DFT results

compound; case; functional; remark; result
amorphous In-Ga oxide (In:Ga = 3:1); "O atom (bonded to 3 In; 3.74 Å from the defect) at interstitial H (charge -1; as a hydroxyl; nearest metals Ga at 2.5 Å, Ga at 2.5 Å, In at 2.5 Å, In at 2.6 Å and In at 2.7 Å)"; LAK on r²SCAN geometries; "such values missed their lab check; a learned potential made the glass; metals trap two of the electrons, and in HSE06 such forms are almost never as stable as charge +1"; quadrupole coupling C_Q of ¹⁷O -3.17 MHz
amorphous indium gallium zinc oxide with an atomic ratio of In:Ga:Zn = 1:1:2; O atom (bonded to 1 In, 1 Ga and 2 Zn at 1.86 to 2.31 Å), defect-free, melt-quenched sample 5; LAK on r²SCAN geometries; "such values missed their lab check; a learned potential made the glass"; quadrupole coupling C_Q of ¹⁷O 3.02 MHz
amorphous InGaZnO4 of low density (4.75 g/cm³); "O atom (bonded to 1 In, 1 Ga and 1 Zn; 3.94 Å from the defect) at an O vacancy holding one H (charge +1; as H on metal; the missing O was bonded to 1 In, 2 Ga and 1 Zn; nearest metals Ga at 1.9 Å, Ga at 2.2 Å, In at 2.3 Å, Zn at 2.5 Å and Ga at 3.0 Å)"; r2SCAN; "such values missed their lab check; a learned potential made the glass"; "quadrupole coupling C_Q of ¹⁷O 6.31 MHz; field-gradient asymmetry η 0.27"
amorphous In-Ga-Zn oxide (In:Ga:Zn = 4:2:3); "O atom (bonded to 1 In and 2 Ga; 3.28 Å from the defect) at interstitial H (charge -1; as a hydroxyl; nearest metals Zn at 2.5 Å, Zn at 2.5 Å, In at 2.6 Å, In at 2.9 Å and In at 3.0 Å)"; HSE06 on r²SCAN geometries; "such values missed their lab check; a learned potential made the glass; it may ionize in a larger cell; metals trap two of the electrons, and in HSE06 such forms are almost never as stable as charge +1"; quadrupole coupling C_Q of ¹⁷O 5.18 MHz
amorphous In2O3; "O atom (bonded to 4 In; 3.25 Å from the defect) at an O vacancy holding two H (charge +2; as one H on metal and a hydroxyl; the missing O was bonded to 4 In; nearest metals In at 2.0 Å, In at 2.1 Å, In at 2.7 Å, In at 2.8 Å and In at 3.8 Å)"; HSE06 on r²SCAN geometries; "such values missed their lab check; a learned potential made the glass"; quadrupole coupling C_Q of ¹⁷O 2.43 MHz
amorphous In-Ga-Zn oxide (In:Ga:Zn = 1:3:6); "O atom (bonded to 3 Zn; 3.21 Å from the defect) at an O vacancy holding one H (charge +1; as H on metal; the missing O was bonded to 2 Ga and 2 Zn; nearest metals Ga at 1.9 Å, Zn at 2.1 Å, Zn at 2.5 Å, Ga at 3.0 Å and Zn at 3.1 Å)"; LAK on r²SCAN geometries; "such values missed their lab check; a learned potential made the glass"; quadrupole coupling C_Q of ¹⁷O 4.36 MHz
amorphous indium gallium zinc oxide with an atomic ratio of In:Ga:Zn = 3:1:1; "O atom (bonded to 3 In; 2.69 Å from the defect) at an O vacancy (charge 0; the missing O was bonded to 2 In, 1 Ga and 1 Zn; nearest metals In at 1.4 Å, Ga at 1.7 Å, Zn at 2.5 Å, In at 2.5 Å and In at 3.7 Å)"; LAK on r²SCAN geometries; "such values missed their lab check; a learned potential made the glass"; quadrupole coupling C_Q of ¹⁷O 5.22 MHz
a-In-Ga-O (cation ratio In:Ga = 2:1); O atom (bonded to 1 In and 2 Ga at 1.83 to 2.16 Å), defect-free, melt-quenched sample 2; r2SCAN; "such values missed their lab check; a learned potential made the glass"; "quadrupole coupling C_Q of ¹⁷O 3.30 MHz; field-gradient asymmetry η 0.82"
amorphous indium gallium zinc oxide with an atomic ratio of In:Ga:Zn = 2:1:1; O atom (bonded to 1 In, 2 Ga and 1 Zn at 1.88 to 2.56 Å), defect-free, melt-quenched sample 4; LAK on r²SCAN geometries; "such values missed their lab check; a learned potential made the glass"; quadrupole coupling C_Q of ¹⁷O -2.69 MHz
amorphous In-Zn oxide (In:Zn = 1:3); "O atom (bonded to 1 In and 2 Zn; to 3 In and 2 Zn without the defect; 2.75 Å from the defect) at an O vacancy holding two H (charge +2; as one H on metal and a hydroxyl; the missing O was bonded to 1 In and 3 Zn; nearest metals Zn at 2.0 Å, Zn at 2.3 Å, Zn at 2.4 Å, In at 2.4 Å and Zn at 3.2 Å)"; LAK on r²SCAN geometries; "such values missed their lab check; a learned potential made the glass"; quadrupole coupling C_Q of ¹⁷O 2.16 MHz
amorphous In-Ga-Zn oxide (In:Ga:Zn = 1:2:1); "O atom (bonded to 2 In, 1 Ga and 1 Zn; 3.92 Å from the defect) at interstitial H (charge -1; as H on metal; nearest metals Ga at 1.7 Å, Zn at 1.7 Å, Ga at 2.5 Å, Zn at 2.7 Å and Ga at 3.0 Å)"; r2SCAN; "such values missed their lab check; a learned potential made the glass; usually not the lowest form at this charge; includes a lasting rearrangement of the glass"; "quadrupole coupling C_Q of ¹⁷O -1.51 MHz; field-gradient asymmetry η 0.64"
amorphous indium gallium zinc oxide with an atomic ratio of In:Ga:Zn = 5:1:6; "O atom (bonded to 1 In and 3 Zn; 3.58 Å from the defect) at interstitial H (charge -1; as a hydroxyl; nearest metals Zn at 2.3 Å, Zn at 2.3 Å, Zn at 2.5 Å, In at 2.6 Å and Ga at 2.7 Å)"; r2SCAN; "such values missed their lab check; a learned potential made the glass; it may ionize in a larger cell; metals trap two of the electrons, and in HSE06 such forms are almost never as stable as charge +1; includes a lasting rearrangement of the glass"; "quadrupole coupling C_Q of ¹⁷O -2.41 MHz; field-gradient asymmetry η 0.21"
amorphous indium gallium zinc oxide with an atomic ratio of In:Ga:Zn = 3:2:1; "O atom (bonded to 2 In and 1 Ga; 3.35 Å from the defect) at an O vacancy (charge 0; the missing O was bonded to 2 In and 1 Ga; nearest metals In at 1.8 Å, In at 2.3 Å, Ga at 2.6 Å, Ga at 3.0 Å and Ga at 3.3 Å)"; r2SCAN; "such values missed their lab check; a learned potential made the glass; it may ionize in a larger cell"; "quadrupole coupling C_Q of ¹⁷O 5.68 MHz; field-gradient asymmetry η 0.58"
amorphous Ga2O3; "O atom (bonded to 3 Ga; to 4 Ga without the defect; 2.76 Å from the defect) at interstitial H (charge -1; as H on metal; nearest metals Ga at 1.6 Å, Ga at 1.9 Å, Ga at 2.8 Å, Ga at 2.9 Å and Ga at 2.9 Å)"; HSE06 on r²SCAN geometries; "such values missed their lab check; a learned potential made the glass; usually not the lowest form at this charge"; quadrupole coupling C_Q of ¹⁷O 2.14 MHz
amorphous indium gallium zinc oxide with an atomic ratio of In:Ga:Zn = 1:4:1; "O atom (bonded to 2 Ga and 1 Zn; to 1 In, 2 Ga and 1 Zn without the defect; 3.05 Å from the defect) at interstitial H (charge -1; as a hydroxyl; nearest metals Ga at 2.6 Å, In at 2.7 Å, In at 2.8 Å, In at 2.9 Å and Zn at 2.9 Å)"; r2SCAN; "such values missed their lab check; a learned potential made the glass; metals trap two of the electrons, and in HSE06 such forms are almost never as stable as charge +1; includes a lasting rearrangement of the glass"; "quadrupole coupling C_Q of ¹⁷O 4.22 MHz; field-gradient asymmetry η 0.25"
amorphous indium gallium zinc oxide with an atomic ratio of In:Ga:Zn = 2:3:1; "O atom (bonded to 1 In and 2 Ga; 2.20 Å from the defect) at an O vacancy holding one H (charge +1; as H on metal; the missing O was bonded to 1 In, 2 Ga and 1 Zn; nearest metals Ga at 2.0 Å, Ga at 2.2 Å, Zn at 2.2 Å, In at 2.6 Å and Ga at 2.9 Å)"; LAK on r²SCAN geometries; "such values missed their lab check; a learned potential made the glass; includes a lasting rearrangement of the glass"; quadrupole coupling C_Q of ¹⁷O 5.70 MHz
a-In-Ga-O (cation ratio In:Ga = 1:5); "O atom (bonded to 1 In and 3 Ga; 2.55 Å from the defect) at interstitial H (charge -1; as a hydroxyl; nearest metals Ga at 2.3 Å, Ga at 2.4 Å, In at 2.6 Å, Ga at 2.8 Å and Ga at 3.0 Å)"; r2SCAN; "such values missed their lab check; a learned potential made the glass; metals trap two of the electrons, and in HSE06 such forms are almost never as stable as charge +1"; "quadrupole coupling C_Q of ¹⁷O -2.62 MHz; field-gradient asymmetry η 0.87"
amorphous In-Ga oxide (In:Ga = 1:1); "O atom (bonded to 3 In and 1 Ga; 3.25 Å from the defect) at interstitial H (charge +1; as a hydroxyl; nearest metals Ga at 2.4 Å, In at 2.7 Å, In at 2.8 Å, Ga at 3.1 Å and Ga at 3.3 Å)"; HSE06 on r²SCAN geometries; "such values missed their lab check; a learned potential made the glass"; quadrupole coupling C_Q of ¹⁷O 3.50 MHz
amorphous indium gallium zinc oxide with an atomic ratio of In:Ga:Zn = 2:1:2; "O atom (bonded to 3 In; 3.23 Å from the defect) at an O vacancy holding one H (charge +1; as H on metal; the missing O was bonded to 2 In, 1 Ga and 1 Zn; nearest metals Zn at 1.9 Å, In at 2.2 Å, Ga at 2.4 Å, In at 2.6 Å and Zn at 3.1 Å)"; HSE06 on r²SCAN geometries; "such values missed their lab check; a learned potential made the glass"; quadrupole coupling C_Q of ¹⁷O 5.49 MHz
amorphous indium gallium zinc oxide with an atomic ratio of In:Ga:Zn = 2:2:1; O atom (bonded to 1 In, 1 Ga and 1 Zn at 1.82 to 2.17 Å), defect-free, melt-quenched sample 6; r2SCAN; "such values missed their lab check; a learned potential made the glass"; "quadrupole coupling C_Q of ¹⁷O 4.50 MHz; field-gradient asymmetry η 0.65"
a-In-Zn-O (cation ratio In:Zn = 1:1); "O atom (bonded to 3 In and 1 Zn; 2.97 Å from the defect) at an O vacancy holding one H (charge +1; as H on metal; the missing O was bonded to 3 In and 1 Zn; nearest metals In at 2.0 Å, In at 2.3 Å, In at 2.5 Å, Zn at 2.6 Å and Zn at 2.6 Å)"; r2SCAN; "such values missed their lab check; a learned potential made the glass"; "quadrupole coupling C_Q of ¹⁷O 1.46 MHz; field-gradient asymmetry η 0.84"